Computed values

We ran DFT (r2SCAN) on Ba2IrS6Zn in Fm-3m and found that its incompressibility is 72 GPa.

We ran hybrid DFT (HSE06) on As2Ga3InP2 in P3m1 (remark: doubtful: it includes the strain energy of another functional's geometry) and found that its formation enthalpy is -0.42 eV atom⁻¹.

We ran DFT (PBEsol) on HfV3O6 in R-3 (-0.8% biaxial strain in the (0001) plane) and found that its elastic strain energy is 1.441 meV atom⁻¹ and its avg. in-plane stress (+ = tension) is -2.179 GPa.

When Br4CdNa2 in Cmmm (-0.75% [001] uniaxial strain) is calculated with DFT (PBEsol), the energy at which optical absorption first reaches 10 per micrometre is 4.163 eV, the spectral reflectance at 589 nm is 10.89 %, the n at 589 nm is 1.985, the 589 nm extinction coefficient is 0.000, the n at 193 nm is 2.330 and the 193 nm extinction coefficient is 1.285.

When N3OTi4 in Cmmm is calculated with BLYP, the average DOS within approximately ±0.2 eV of the Fermi level is 0.398 states/eV per atom.

When BiNiO3 in Pm-3m is calculated with WC, the formation enthalpy is -0.93 eV atom⁻¹.

We ran hybrid DFT (HSE06) on Ta3WSi2C6 in P3m1 (remark: doubtful: it includes the strain energy of another functional's geometry) and found that its formation enthalpy is 0.13 eV atom⁻¹.

When FeS3U in Cmcm (+1.6% [001] uniaxial strain) is calculated with DFT (PBEsol), the lattice parameter a is 3.620 angstrom, the unit-cell parameter b is 10.23 angstrom, the c is 8.568 angstrom, the mass per unit volume is 8.167 g cm⁻³, the ⟨dNN⟩ is 2.372 angstrom and the smallest first-neighbour distance of iron is 2.277 angstrom.

When InMoO4 in Cmmm is calculated with WC, the highest spin magnetic moment among all atomic sites is 0.633 μB.

When Au2BaSi in P6_3/mmc is calculated with TM (remark: doubtful: the average over energy may be far from the value at the Fermi level itself, and can even change the other way), the average DOS within approximately ±0.2 eV of the Fermi level is 0.439 states/eV per atom.

We ran HISS on C9H11ClN2O in P-1 (1 GPa) (remark: doubtful) and found that its hole eff. mass (directional harmonic avg.) is 1.559 m₀.

We ran hybrid DFT (HSE06) on BaTiAs2O8 in P-3 (+1.5% biaxial strain in the (0001) plane) and found that its calculated smallest direct gap is 4.720 eV, its elastic strain energy is 1.031 meV atom⁻¹ and its avg. in-plane stress (+ = tension) is 0.913 GPa.